With DFT-r2SCAN, we obtain for Zr₈Pd₃Zn intermetallic (No. 123) a resistivity–mean free path product along the worst axis of 26.9 ×10⁻¹⁶ Ω m². Calculations on Y₂IrZn₁₆ intermetallic (No. 160) with DFT-r2SCAN yield a resistivity–mean free path product along the worst axis of 23.1 ×10⁻¹⁶ Ω m².